[r2SCAN+rVV10] K5As4 in C2/m: formation energy = -0.59 eV/atom [experimental value: formation enthalpy = -452.7 kJ/mol, or -0.5213 eV/atom (298 K)]
[r²SCAN] wurtzite ZnO in P63mc: bulk modulus = 150 GPa [experimental value: bulk modulus = 141.1 GPa (zincite, adiabatic)]
[r²SCAN] Mo3NTe3 in R-3: density = 5.98 g/cm³, energy above competing phases = 235 meV/atom, cohesive energy = 4.21 eV/atom
[r²SCAN] Ta₃C₂ in Fddd, dilute Cu solute: heat of solution of Cu = 2.44 eV, heat of solution of Cu at saturation = 2.44 eV, change of volume by one atom of Cu = -1.1 Å³, excess of the heat at saturation over that from the element = 0.00 eV